{"formula": "Si3CGe2(11-20) surface", "sg": "P3m1", "case": "5.5 Å film", "xc": "AM05", "WF [eV]": 4.65}
{"formula": "ordered Sn0.125Si0.875", "sg": "P3m1", "case": "P_Si (site 1 of 7), 1 in 28", "xc": "DFT-PBEsol", "electronic density of states near the Fermi level (within about 0.4 eV) [states/eV per atom]": 0.169}
{"formula": "Ga2BaLi2(100) surface", "sg": "I4/mmm", "case": "9.9 Å film", "xc": "DFT-PBEsol", "electronic density of states near the Fermi level (within about 0.2 eV) [states/eV per atom]": 0.459}
{"formula": "Heusler InCo2Fe(110) surface", "sg": "Fm-3m", "case": "4.2 Å film", "xc": "DFT-PBEsol", "mean nearest-neighbour (NN) spacing [Å]": 2.401, "slab thickness between the outermost nuclei [Å]": 2.972, "shortest interatomic distance [Å]": 2.313}